Simulation summary

a collision-limit estimate on CCSD(T)//PBE0-D3(BJ) run on the gas-phase reaction MgCp(OtBu) → MgCp + OtBu (remark: not checked against measurements) finished: log10 of the upper-bound first-order rate constant (s⁻¹) in the high-pressure limit at 200 °C = -26.5, log10 of the upper-bound first-order rate constant (s⁻¹) in the high-pressure limit at 300 °C = -18.5, log10 of the upper-bound first-order rate constant (s⁻¹) in the high-pressure limit at 400 °C = -12.9
HSE06 run on diamond cubic Si (Fd-3m), La on Si's site (remark: not converged with the cell's size; less sure for a partly filled d or f shell; a charge may not be stable; not checked against measurements) finished: (0/+1) donor level above the valence band = 0.56 eV, (0/+1) donor level below the conduction band = 0.58 eV, (-1/0) acceptor level above the valence band = 0.75 eV, (-1/0) acceptor level below the conduction band = 0.39 eV